hexagonal BiInS2 (#187), P = 3 GPa by r²SCAN+SOC (remark: doubtful) -> density of states within about 0.2 eV of the Fermi energy 0.215 states/eV per atom
Cu3Au-type Cu3Pt by LDA (VWN) -> density of states within about 0.2 eV of the Fermi energy 0.447 states/eV per atom